Task: estimate the RPBE//rev-vdW-DF2 result for cyclo[C(C(C)(CH2))CCHC(CH2)CHCH] adsorbed on Ru(10-15) (remark: the same calculation in rev-vdW-DF2 missed its lab check).
Answer: energy of formation from CH<sub>4</sub>(g) and H<sub>2</sub>(g) 11.60 eV

Task: estimate the r2SCAN ΔSCF on r2SCAN+rVV10 geometries result for a C atom (in C2H4O; bonded to 3 H and C) of reacted MeCHO (inserted into a surface Si-N bond) on amorphous Si3N4 with 4.3 NH2 and 4.3 NH per nm² (coverage 0.86 per nm²) (remark: its lab check passed, but had no case like this; one small patch, and a learned potential made the glass; the surface is metastable, as it has a lower form; other products may be lower).
Answer: C 1s core-level binding energy (CLBE, from the surface's pre-adsorption vacuum level, aligned to one measured peak) 289.22 eV

Q: What does HSE06 on r2SCAN geometries give for an H atom (neighbours Zn at 1.74 Å (which has 3 O), Ga at 1.76 Å (4 O); nearest O at 2.54 and 2.63 Å) at an O vacancy holding one H (charge 0; as H on metal; the missing O was bonded to 1 In, 1 Ga and 1 Zn; nearest metals Ga at 1.9 Å, In at 2.0 Å, Zn at 2.3 Å, In at 2.8 Å and Ga at 3.0 Å) in amorphous In-Ga-Zn-O (In:Ga:Zn = 3:2:1) (remark: not checked against measurements; a learned potential made the glass; it may ionize in a larger cell; this form is never the stable one in HSE06)?
A: The ¹H isotropic hyperfine coupling constant is 41.2 MHz, the principal ¹H hyperfine coupling constant of least magnitude is 35.5 MHz, the ¹H A-tensor principal value (middle by absolute value) is 36.5 MHz and the ¹H hyperfine coupling tensor principal component (largest in magnitude) is 51.6 MHz.

Task: estimate the PBEsol + Boltzmann transport with electron-phonon scattering result for CsCl-type LuPd (remark: the same calculation in r2SCAN missed its lab check on Hall coefficients for a constant mean free path; the phonons aren't converged).
Answer: ordinary Hall coefficient for ω<sub>cτ</sub> ≪ 1 at 295 K (R<sub>H</sub> < 0 for electrons) -0.814 ×10⁻¹⁰ m³/C and Hall mobility limited by electron-phonon scattering at T = 295 K 10 cm²/Vs

Q: What does HSE06 (relaxed in HSE06) give for the Cl_O defect in a-In-Ga-Zn-O with a cation ratio of In:Ga:Zn = 5:1:3 (remark: a learned potential made the glass; not checked against measurements; the sites that gave a value needn't be typical)?
A: The standard deviation over sites of the reaction energy for filling the O vacancy from ½Cl<sub>2</sub> (charge 0 when empty, +1 when filled, Fermi level at the CBM) is 0.55 eV and the standard deviation over sites of the reaction energy for filling the O vacancy from ½Cl<sub>2</sub> (charge +2 when empty, +1 when filled, Fermi level at the CBM) is 0.86 eV.

Q: What does DFT (PBEsol) give for diffusion of the Si vacancy in bulk B20 CoSi (remark: the same calculation in r2SCAN missed its lab check; not relaxed in its magnetic state)?
A: The migration activation energy is 1.03 eV.

Task: estimate the RPBE result for a dangling bond of N3≡Ga• type near the SiO<sub>2</sub> interface with both polar faces of GaN (0.7 Å into the GaN from interface 1, the Ga face, (0001), of GaN against SiO2, total charge 0, reaction: Ga-H + H2O → Ga-OH + H2) (remark: one path at one site in one model; an end point may not be fully relaxed; not checked against measurements).
Answer: energy of the initial state with respect to a lone neutral passivated site and a free H<sub>2</sub>O molecule -1.01 eV

Q: What does r2SCAN+rVV10 with HSE06 band edges give for an In-on-W substitution (In<sub>W</sub>) in 2H-WS<sub>2</sub> (remark: such peaks were too low in GaN; this method missed its lab check on levels)?
A: The luminescence band maximum for radiative capture of an electron by the defect with charge 0 is 1.07 eV.

Q: What does hybrid DFT (HSE06) give for H<sub>i</sub> diffusion in cubic ZnS (path: the lowest for long-range travel, charge -1) (remark: not checked against measurements)?
A: The migration barrier E<sub>m</sub> is 1.09 eV, the migration volume (positive if pressure raises the barrier) is 0.3 Å^3, the minimum ∂E<sub>m</sub>/∂ε<sub>biax</sub> over orientations, (001) plane, tensile strain positive is -77 meV/%, the maximum ∂E<sub>m</sub>/∂ε<sub>biax</sub> over orientations, (001) plane, tensile strain positive is 37 meV/%, the lower limit over orientations of the slope of hopping barrier versus tensile strain, uniaxial loading along [110] is -108 meV/% and the largest (most positive) strain coefficient of the migration energy among orientations, under uniaxial tension along [110] is 30 meV/%.

Q: What does RPBE//rev-vdW-DF2 give for the reaction Ti(NH)Cl4* → TiCl4* + NH* on N/Ti-terminated TiN(100) (remark: this method puts whole depositions too far uphill)?
A: The ΔE<sub>rxn</sub> (species adsorbed separately) is 0.30 eV.

Task: estimate the r2SCAN-D4//ωB97X-D3(BJ) result for gaseous SnMe3(OSiMe3) (name: trimethyl(trimethylsiloxo)tin) (remark: not checked against measurements; the ion is at best metastable).
Answer: adiabatic EA -0.03 eV and negative-ion vertical detachment energy 1.60 eV

Q: What does r2SCAN + T-matrix and Boltzmann transport give for a vanadium substitutional in diamond-cubic Ge in No. 227 (1 × 10^20 defects per cm^3, each with charge -1 and 2 unpaired electrons, no phonon scattering by free carriers) (remark: this method missed its lab check on dopants that give free carriers; leaves out scattering by the defect's spin or reorientation)?
A: The κ<sub>ph</sub> at T = 200 K is 54.6 W/(m·K), the κ<sub>ph</sub> at T = 400 K is 30.4 W/(m·K) and the κ<sub>ph</sub> at T = 600 K is 21.2 W/(m·K).

Q: What does rev-vdW-DF2//r2SCAN+rVV10 give for the reaction AlH3(NMe3) → AlH2(NMe3)* + H* (AlH3(NMe3) = trihydrido(trimethylamine)aluminium) on bare Cu(111) (0.88 nm² cell) (remark: not checked against measurements)?
A: The reaction energy before product desorption, relative to the separated reactants, with the surface annealed is -1.67 eV.

Q: What does ωB97M-V//ωB97X-D3(BJ) give for gaseous HfCl2(OtBu) (name: (tert-butoxo)dichlorohafnium) (remark: not checked against measurements)?
A: The VIE is 7.22 eV, the IP_ad is 6.92 eV, the vertical electron affinity is 0.88 eV, the adiabatic EA is 0.94 eV and the negative-ion vertical detachment energy is 1.04 eV.

Task: estimate the ωB97M-V//ωB97X-D3(BJ) result for MoO<sub>2</sub>H<sub>2</sub>⁺(g) dissociating from its rearranged geometry to Mo(O)H<sub>2</sub>⁺(g) and O(g) (remark: not checked against measurements).
Answer: dissociation energy D_0 6.15 eV

Q: What does DFT (r2SCAN) give for near-interface oxygen vacancy in a-HfO<sub>2</sub>/a-InGaZn<sub>4</sub>O<sub>7</sub> (5.5 Å from interface 1 in a-InGaZn<sub>4</sub>O<sub>7</sub>, coordinated by 1 In and 3 Zn) (remark: one site in one model; a nearby site is lower; a lower state of another sort isn't counted; not converged with the cell's size; a lower structure may be missing; the same calculation in HSE06 missed its lab check)?
A: The effective correlation energy U_eff at charge state +1 is -0.55 eV.

Q: What does ωB97M-V//r2SCAN+rVV10 with a CCSD(T) cluster correction give for the reaction O-AlMe2* + H2O → O-AlMe(OH)* + CH4 (co-reactant's ligand exchange; following O-H* + AlMe3 → O-AlMe2* + CH4; the grafted Al is bonded to one O and one OH of the surface) on SiO<sub>2</sub>(101) surface (α-cristobalite) bearing 4.9 OH/nm² as single silanols (in-plane supercell area 1.63 nm²) (remark: not checked against measurements; includes a rearrangement after desorption)?
A: The ΔE<sub>des</sub> of the gaseous product is -0.39 eV.

Q: What does ωB97M-V//PBE0-D3(BJ) give for the gas-phase reaction TeI2 → TeI + I (remark: spin-orbit coupling is treated only roughly)?
A: The BDE_298 is 133.5 kJ/mol, the ΔG<sub>r</sub> at 298 K and 1 bar is 100 kJ/mol, the ΔG<sub>r</sub> at 500 K and 1 bar is 76 kJ/mol and the ΔG<sub>r</sub> at 700 K and 1 bar is 52 kJ/mol.

Task: estimate the rev-vdW-DF2 result for an adlayer of atomic O on N-terminated ε-TaN(10-11) (1.12 nm² cell) (remark: not checked against measurements; the surface itself rearranges; lies above a mixture of thinner and denser layers in rev-vdW-DF2).
Answer: average formation energy per adsorbate at a coverage of 14.3 nm⁻², relative to gas-phase O<sub>2</sub> -3.11 eV

Q: What does LAK on r2SCAN geometries give for an In atom (bonded to 4 O; to 5 O without the defect; 2.73 Å from the defect) at an O vacancy holding one H (charge +1; as H on metal; the missing O was bonded to 3 In and 1 Zn; nearest metals In at 2.1 Å, In at 2.3 Å, Zn at 2.4 Å, In at 2.7 Å and Zn at 3.1 Å) in amorphous In-Ga-Zn-O (In:Ga:Zn = 4:2:3) (remark: such values missed their lab check, which had only other elements; a learned potential made the glass; the sign means little, as η is near 1)?
A: The indium-115 quadrupolar coupling C_Q is -89 MHz.

Q: What does HSE06 on r2SCAN geometries give for an O atom (bonded to 3 Ga at 1.85 to 1.94 Å) (the higher in coupling of 2 such) in amorphous Ga2O3 (defect-free, quenched sample 1) (remark: such values missed their lab check; a learned potential made the glass)?
A: The ¹⁷O quadrupolar coupling constant C_Q is 4.81 MHz.

Task: estimate the PBE0-D3(BJ) result for the gas-phase reaction Hf(NMe2)(OMe)3 → Hf(OMe)3 + NMe2 (remark: not checked against measurements).
Answer: BDE_298 356.1 kJ/mol and reaction entropy at 298 K and 1 bar 200 J/(mol K)

Q: What does HISS give for an O vacancy near the interface of amorphous HfO2 on amorphous SiO2 (3.1 Å into the amorphous SiO2 from interface 1, at a site bonded to 2 Si) (remark: one site in one model; a metastable level in HSE06; the same calculation in HSE06 missed its lab check)?
A: The Fermi level above the amorphous HfO<sub>2</sub> VBM at which charge states +2 and +1 have equal formation energy is 3.92 eV and the Fermi level above the amorphous HfO<sub>2</sub> VBM at which charge states +1 and 0 have equal formation energy is 2.84 eV.

Q: What does HSE06 on r2SCAN geometries give for an O atom (of a hydroxyl; neighbours Ga at 2.01 Å (which has 5 O), Zn at 2.05 Å (5 O), Ga at 2.14 Å (5 O); H at 1.000 Å; 1.0 Å from the defect) at interstitial H (charge -1; as a hydroxyl; nearest metals Zn at 2.5 Å, Ga at 2.5 Å, Ga at 2.6 Å, Ga at 2.8 Å and Ga at 3.2 Å) in amorphous In-Ga-Zn-O (In:Ga:Zn = 2:3:1) (remark: such values missed their lab check; a learned potential made the glass; metals trap two of the electrons, and in HSE06 such forms are almost never as stable as charge +1)?
A: The ¹⁷O quadrupolar coupling constant C_Q is -4.79 MHz and the quadrupolar asymmetry parameter η<sub>Q</sub> is 0.67.

Q: What does r2SCAN+rVV10 give for barium-doped HfO<sub>2</sub> in the polar Pca2_1 phase, Ba on 3.12% of cation sites with compensating V_O on 1.56% of O sites (+2% biaxial strain relative to the polar phase's (001) plane, lowest-energy orientation for this phase, one Hf<sub>31</sub>BaO<sub>63</sub> SQS cell)?
A: The volume per cation is 34.07 Å^3 and the (σ<sub>xx</sub> + σ<sub>yy</sub>)/2 with z along the plane normal, tensile positive is 5.3 GPa.

Task: estimate the hybrid DFT (HSE06) result for oxygen vacancy with 2 incorporated hydrogen atoms near the interface of amorphous HfO<sub>2</sub> on amorphous InGa<sub>3</sub>Zn<sub>2</sub>O<sub>8</sub> (1.4 Å into the a-InGa<sub>3</sub>Zn<sub>2</sub>O<sub>8</sub> from interface 1) (remark: one site in one model; this method missed its lab check).
Answer: isotropic hyperfine coupling constant A<sub>iso</sub> of the 115In nucleus with the most spin density, charge state +1 2311.3 MHz

Task: estimate the r2SCAN+rVV10 result for the reaction Hf(OtBu)4 → Hf(OtBu)3* + OtBu* (Hf(OtBu)4 = tetrakis(tert-butoxo)hafnium) on clean Pt(111) (in-plane cell area 1.67 nm²) (remark: not checked against measurements; its electronic state is in doubt).
Answer: ΔE<sub>r</sub> for forming the adsorbed products from the non-interacting reactants -2.73 eV

Q: What does transition-state theory on CCSD(T)//PBE0-D3(BJ) give for the gas-phase reaction SiCl3(NEt2) → SiCl3(NHEt) + C2H4 (remark: not checked against measurements)?
A: The log10 of the high-pressure-limit rate constant in s⁻¹ at 200 °C is -20.7, the log10 of the high-pressure-limit rate constant in s⁻¹ at 300 °C is -14.6 and the log10 of the high-pressure-limit rate constant in s⁻¹ at 400 °C is -10.4.

Q: What does hybrid DFT (HSE06) give for a La-on-Mo substitution (La<sub>Mo</sub>) in molybdenite (MoS<sub>2</sub>) in No. 194 (μ<sub>i</sub> = μ<sub>i</sub>(pure element) for every species) (remark: not converged with the cell's size; a hybrid suits this metal reservoir poorly; not checked against measurements)?
A: The defect formation enthalpy with the Fermi energy at midgap is 2.09 eV, the favoured charge state with the Fermi energy at the middle of the band gap is -2 e, the formation energy in the 0 charge state with the Fermi level at the valence band maximum is 2.54 eV, the formation energy in the -1 charge state with the Fermi level at the valence band maximum is 2.85 eV and the formation energy in the -2 charge state with the Fermi level at the valence band maximum is 3.54 eV.

Task: estimate the DFT (r2SCAN) result for the fcc Cu(111) / 7 atomic planes of Ta-terminated rock-salt TaN(111) / 3 atomic planes of bcc Ta(110) / fcc Cu(111) junction (listed from the bottom up, matched at 19:13:14:19 surface cells, strained by up to 3.9%, each crystal's close-packed rows turned from the last one's by 10° then 16° then 7°, the two leads aligned) (remark: an idealized interface).
Answer: interface spacing between the bottom Cu and TaN 2.12 Å, shortest Cu-N distance across the bottom TaN/Cu interface 3.32 Å and shortest Cu-Ta distance across the bottom TaN/Cu interface 2.55 Å

Task: estimate the rev-vdW-DF2 result for HCl adsorbed on the Ni(111) surface (remark: this method missed its lab check on binding energies).
Answer: Gibbs free energy change on adsorption (harmonic) at 200 °C and 10 Pa 0.68 eV, Gibbs free energy change on adsorption (harmonic) at 300 °C and 10 Pa 0.86 eV and Gibbs free energy change on adsorption (harmonic) at 400 °C and 10 Pa 1.03 eV

Q: What does a collision-limit estimate on CCSD(T)//PBE0-D3(BJ) give for the gas-phase reaction HfCp2Cl2 → HfCp2Cl + Cl (remark: not checked against measurements)?
A: The upper-bound log10 k(p→∞) at 200 °C, with k in s⁻¹ is -32.5, the upper-bound log10 k(p→∞) at 300 °C, with k in s⁻¹ is -23.9 and the upper-bound log10 k(p→∞) at 400 °C, with k in s⁻¹ is -17.8.